Computed values

S at the Σ13 (431) symmetric tilt grain boundary about [-111] in fcc Cu, substituting for Cu on the boundary plane, one solute atom per 0.98 nm²
functional: r2SCAN
remark: this method missed its lab check
E_seg vs. substitutional solute in bulk Cu (E_seg < 0: segregation favored): -1.09 eV